fluorinated α-Al2O3(0001), with 10.2 F per nm², reaction Al(en)* + 3 F* → Al vacancy + AlF3(en)(g) (en = ethylenediamine) at a top Al atom (originally bonded to 3 F and 3 O), in a rebuilt form of the surface, 1.37 nm² cell | rev-vdW-DF2//r2SCAN+rVV10 (remark: not checked against measurements; a state may be metastable; the surface has many rebuilt forms, and lower ones may exist) | desorption energy (E_des) of the etch product: 5.24 eV
α-AlF3(01-12) at the hexacoordinated surface site, reaction Al(acac)* + 2 F* → Al vacancy + AlF2(acac)(g) at a top Al atom (originally bonded to 6 F), 1.92 nm² surface cell | ωB97M-V//r2SCAN+rVV10 (remark: not checked against measurements) | desorption energy (E_des) of the etch product: 5.64 eV
fluorinated m-ZrO2(-111) with 18.0 F/nm², reaction ZrH4* → Zr vacancy + ZrH4(g) at a top Zr atom (originally bonded to 6 F; already out on the surface, 6.4 Å from its lattice site), on a reconstructed surface, cell area 1.33 nm² | ωB97M-V//r2SCAN+rVV10 (remark: not checked against measurements; includes a rearrangement of the surface; the surface has many rebuilt forms, and lower ones may exist; the surface is metastable, as it has a lower form) | desorption energy (E_des) of the etch product: 4.10 eV